Simulation summary

Task: estimate the rev-vdW-DF2 result for the IrI2/Ir(111) adsorption system.
Answer: nearest-neighbor distance from adsorbate Ir to surface Ir 2.50 Å, d(I_ads–Ir_surf), shortest 2.73 Å and d_max(Ir-I) within the adsorbate 2.63 Å